Simulation summary

Within GGA-PBE, ilmenite-type MnSnO<sub>3</sub> is found to have a formation energy of -1.53 eV per atom.
Within PBE+D3(BJ), WSeTe in Pm is found to have a formation energy of -0.24 eV per atom.
Sr<sub>3</sub>Ti<sub>2</sub>MnO<sub>9</sub> in P6<sub>3</sub>/mmc was studied in PBE+U, where its formation energy equals -3.18 eV per atom.
Within PBE+D3, orthorhombic ZnGeN<sub>2</sub> in Pna2<sub>1</sub> (remark: doubtful: it includes the strain energy of another functional's geometry) is found to have a formation energy of -0.42 eV per atom.
Within LAK, HfWO<sub>5</sub> in Pmc2<sub>1</sub> (remark: doubtful: it includes the strain energy of another functional's geometry) is found to have a formation energy of -2.89 eV per atom.
SnHf<sub>6</sub>Ge<sub>7</sub> in C2/m was studied in vdW-DF-C09 (remark: doubtful: it includes the strain energy of another functional's geometry), where its formation energy equals -0.35 eV per atom.
Within GGA-PBEsol, Pd4Au3Ag2Sn3 in P-3m1 is found to have a formation energy of -0.28 eV per atom.
Pb<sub>2</sub>TiNbO<sub>6</sub> in P4/mmm was studied in PW91 (remark: doubtful: it includes the strain energy of another functional's geometry), where its formation energy equals -2.20 eV per atom.
Within vdW-DF-cx, SiTa in I-4m2 (remark: doubtful: it includes the strain energy of another functional's geometry) is found to have a formation energy of 0.12 eV per atom.
Within GGA-PBEsol, Y2O3 in P42/nnm is found to have a formation energy of -3.20 eV per atom. Measurements on Y2O3 (Ia-3) find a formation enthalpy of -1907 kJ/mol, or -3.953 eV/atom (298 K).
Within r²SCAN+rVV10, MgCaO<sub>2</sub> in Pmn2<sub>1</sub> (remark: doubtful: it includes the strain energy of another functional's geometry) is found to have a formation energy of -2.97 eV per atom.
Within GGA-PBE, MgPr<sub>3</sub>Ni<sub>14</sub> in R3m is found to have a formation energy of -0.28 eV per atom.
Within GGA-PBE, TmFe₅Ge in Pnma, No. 62 is found to have a formation energy of -0.13 eV per atom.
Within PBE+D3(BJ), AgNSe<sub>3</sub> in R3c (remark: doubtful: it includes the strain energy of another functional's geometry) is found to have a formation energy of 0.45 eV per atom.
Within vdW-DF, SnGeSe<sub>2</sub> in Pmn2<sub>1</sub> is found to have a formation energy of -0.41 eV per atom.
Within GGA-PBE, Mn<sub>3</sub>B<sub>3</sub>C in P6<sub>3</sub>/mmc is found to have a formation energy of 0.35 eV per atom.